DFT results

A (001) slab of sulfur [Cmmm] (thickness t = 12.9 Å) was studied in GGA-PBE, where its surface energy equals 0.1 J/m².
Within DFT-LDA, a (001) slab of C3Ta2Ti [I4/mmm] (thickness t = 13.2 Å) (remark: doubtful: it includes the strain energy of another functional's geometry) is found to have a surface energy of 1.7 J/m².
The (100) surface of Ga3Al2Sb5 [Imm2] (6.5 Å film) was studied in PET-OMAD-S (machine-learned potential), where its surface energy equals 0.6 J/m².
A (11-20) slab of AuCuSn2 [P-6m2] (thickness t = 8.6 Å) was studied in MACE-MPA-0 (machine-learned potential), where its surface energy equals 0.6 J/m².